DFT results

| Crystal | Space group | Theory | C$_{11}$ [GPa] | C$_{12}$ [GPa] | C$_{44}$ [GPa] |
|---|---|---|---|---|---|
| cubic CuAlCr$_{4}$Te$_{8}$ | No. 216 | r2SCAN+rVV10 | 94.0 | 45.7 | 33.3 |